DFT results

Task: estimate the r2SCAN with semicore states result for an O atom (bonded to 1 In, 1 Ga and 1 Zn at 1.84 to 2.17 Å) in a-InGaZnO₄ (cooling rate 270 K/ps) (defect-free, melt-quenched sample 2) (remark: such values missed their lab check; a learned potential made the glass).
Answer: ¹⁷O quadrupole coupling C_Q (eQV_zz/h) 5.86 MHz